formula, symmetry, functional, formation enthalpy [eV/atom]
SrCuAs, P6̄m2, DFT (r2SCAN), -0.92